First-principles data

formula & space group & theory & average volume per atom [Å³/atom] \\
\hline
C$_{6}$H$_{18}$I$_{2}$N$_{2}$Pd & C2/m, no. 12 & rVV10 & 11.4 \\